Simulation summary

crystal; case; functional; remark; initial-state In 1s binding-energy shift (relative to its element's mean in the defect-free film) [eV]; initial-state In 1s binding-energy shift (relative to the same atom without the defect) [eV]
indium gallium oxide (amorphous, 2 In per 1 Ga); "In atom (bonded to 6 O; 3.61 Å from the defect) at interstitial H (charge -1; as H on metal; nearest metals Ga at 1.6 Å, In at 2.1 Å, Ga at 3.0 Å, Ga at 3.1 Å and Ga at 3.4 Å)"; r²SCAN; "not checked against measurements; a learned potential made the glass; usually not the lowest form at this charge; without the cell's charged background, about 0.2 eV higher per unit of positive charge; with the core hole its sign may differ"; -0.27; -0.03
InGaZnO4 in a low-density amorphous state at 5.24 g/cm³; "In atom (bonded to 4 O; to 5 O without the defect; 3.30 Å from the defect) at interstitial H (charge -1; as a hydroxyl; nearest metals Zn at 2.5 Å, Zn at 2.6 Å, In at 2.8 Å, Ga at 2.9 Å and Zn at 3.1 Å)"; r²SCAN; "not checked against measurements; a learned potential made the glass; the structure isn't a minimum in HSE06; metals trap two of the electrons, and in HSE06 such forms are almost never as stable as charge +1; without the cell's charged background, about 0.2 eV higher per unit of positive charge; with the core hole its sign may differ"; -0.04; -0.13
indium gallium oxide (amorphous, 3 In per 1 Ga); "In atom (bonded to 4 O; 3.94 Å from the defect) at an O vacancy with one H 3.2 Å away (charge -1; as H on metal; the missing O was bonded to 4 In; the metals nearest to the vacant site are In at 1.8 Å, In at 1.8 Å, In at 2.4 Å, In at 3.8 Å and In at 3.8 Å)"; r²SCAN; "not checked against measurements; a learned potential made the glass; metals trap two of the electrons, and in HSE06 such forms are almost never as stable as charge +1; without the cell's charged background, about 0.2 eV higher per unit of positive charge; with the core hole its sign may differ"; 0.38; 0.18
amorphous In-Ga-Zn oxide (In:Ga:Zn = 1:4:1); "In atom (bonded to 6 O; 3.90 Å from the defect) at interstitial H (charge -1; as H on metal; nearest metals Ga at 1.6 Å, Zn at 1.8 Å, Ga at 2.8 Å, Ga at 2.9 Å and Ga at 3.0 Å)"; r²SCAN; "not checked against measurements; a learned potential made the glass; usually not the lowest form at this charge; without the cell's charged background, about 0.2 eV higher per unit of positive charge; with the core hole its sign may differ"; -0.63; -0.15